[DD-r2SCAN] wurtzite GaN (P63mc), complex of an interstitial H atom and Li at the Ga position, lowest-energy structure taken separately for each charge (remark: not checked against measurements): transition level above valence band (+1/0) = 0.36 eV, pressure coefficient of the transition level's height above the valence band (+1/0) = -9 meV/GPa, pressure coefficient of the transition level's depth below the conduction band (+1/0) = 47 meV/GPa
[LAK on r2SCAN geometries] amorphous ternary oxide containing gallium and zinc in a mole ratio of 5 to 1, O atom (bonded to 2 Ga and 1 Zn at 1.84 to 1.93 Å), defect-free, melt-quenched sample 4 (remark: such values missed their lab check; a learned potential made the glass): quadrupole coupling C_Q of ¹⁷O = 4.81 MHz
[TASK on r2SCAN geometries] 1.3×10²¹ cm⁻³ Tl-doped SiC (polytype 4H, P63mc, C-site dopant fraction 2.78%), charge-neutral periodic doping, hexagonal site bonded to 4 silicon atoms, cell fixed to the undoped r2SCAN lattice, dopant site symmetry 3m, no spin-orbit interaction (remark: not checked against measurements; another form is close in energy, and other methods may prefer it): computed change in the band gap on doping (between the host-like band edges) = 0.178 eV
[r²SCAN] near-interfacial Si-site C in the Al2O3/4H-SiC(0001) system, distance 3.4 Å into the 4H-SiC layer from interface 1, 4H-SiC Si-face (0001) / Al2O3, site with 4 bonds to C (remark: one site in one model; shallow levels aren't counted): stable charge across the gap of 4H-SiC = 0.00 e